Calculated properties

compound  symmetry  system  method  remark  result
Sn2Ge2RuP4  P1  -  WC  -  theoretical band gap 0.55 eV
MoPd2  Cmcm  (100) surface, 12.3 Å film  DFT (r2SCAN)  -  workfunction 4.98 eV
Ti2NiAl3  -  (10-10) film, about 9 Å thick (on the ordered crystal's own axes), with Pt for the outermost Al  WC  doubtful  magnetic moment 0.11 μB per atom
NiPtFe2  I-4m2, #119  -  TM  -  magnetic moment 1.68 μB per atom
K2VBr6  C2/m  (001) surface, 5.9 Å film  hybrid DFT (HSE06)  -  maximum atom-resolved spin moment 1.068 Bohr magnetons
Al2GaP3  P2_1, #4  -  DFT (r2SCAN)  -  theoretical largest gap near EF 2.076 eV; theoretical HOMO-LUMO gap 2.076 eV
ReO3-type ZrCaF6  -  -  HSE03  -  theoretical band gap 9.01 eV
ordered W0.5Mo0.5S0.5Te1.5  P2_1/m, #11  -  TPSS  doubtful  average electron effective mass 0.63 m₀
Au6SrSi  R-3m, #166  (10-10) facet, d_slab = 5.8 Å  vdW-DF2  doubtful: it includes the strain energy of another functional's geometry  surface energy 0.58 J/m2
BaMnP  P4/nmm  (100) surface, 3.8 Å film  DFT (PBEsol)  -  workfunction 3.30 eV
chalcopyrite CdGeP2  I-42d  Fe substituting for Cd, 1 in 8  DFT (PBEsol)  -  substitutional energy 0.94 eV
MnAg2F6  C2/m, #12  -  optPBE-vdW  doubtful: it includes the strain energy of another functional's geometry  heat of formation -1.94 eV/atom
In2Fe3Si3  P-1, #2  -  SevenNet-0 (machine-learned potential)  -  heat of formation -0.20 eV/atom
Pd5Te  Cmmm, #65  -  r2SCAN+SOC  doubtful: it includes the strain energy of another functional's geometry  heat of formation -0.16 eV/atom
InGaAl2N4  P-42c  neutral Al vacancy (site 1 of 2), 32-atom cell, from the pure elements  hybrid DFT (HSE06)  doubtful: it includes the strain energy of another functional's geometry  defect formation energy 9.63 eV
In4SnMnS8  R3m, #160  neutral tin-on-sulfur antisite defect (next to 3 In and 1 Sn), 28-atom simulation cell  DFT-LDA  not the ground state  electronic density of states near the Fermi level (within about 0.4 eV) 0.317 states/eV per atom; electron spin polarization in an energy window around EF -13.99 %; cell spin magnetic moment 5.709 Bohr magnetons; maximum atom-resolved spin moment 3.725 Bohr magnetons
ordered GeS0.25Se0.75  P2_1/m, #11  -  hybrid DFT (HSE06)  -  average electron effective mass 0.29 m₀
H2Pb3O3I2  P-1, #2  neutral iodine vacancy (1-fold site), 40-atom supercell, elemental reference states  DFT (PBEsol)  -  defect formation energy 2.77 eV
CsCl-type CoSi  -  zinc on the silicon site, on 1 of 16 sublattice sites  DFT (r2SCAN)  doubtful  substitutional energy -0.63 eV
Ir2Pt2Ni3  C2/m  -  DFT (r2SCAN)  -  electronic density of states near the Fermi level (within about 0.4 eV) 1.033 states/eV per atom; electron spin polarization in an energy window around EF -24.74 %; maximum atom-resolved spin moment 1.048 Bohr magnetons
SrSiO3  Pm-3m, #221  niobium on the silicon site, 12.5% Nb doping  DFT (r2SCAN)  doubtful  maximum atom-resolved spin moment 0.558 Bohr magnetons
spinel ZnGa2O4  Fd-3m  -  hybrid DFT (HSE06)  -  theoretical largest gap near EF 4.409 eV; theoretical HOMO-LUMO gap 4.409 eV
Pd3SrSi  C2/m, #12  platinum on the palladium site (12-fold site), on 1 of 18 sublattice sites  DFT (r2SCAN)  -  electronic density of states near the Fermi level (within about 0.4 eV) 0.375 states/eV per atom
ordered Hf0.75Zr0.25S2  R-3m, #166  -  HSE06+D3  -  mass density 5.235 g/cm^3; mean NN distance 2.535 Å; lattice parameter a 7.259 Å; lattice constant c 18.42 Å; average distance between Hf and its 6 nearest neighbours 2.534 Å; average distance between Zr and its 6 nearest neighbours 2.553 Å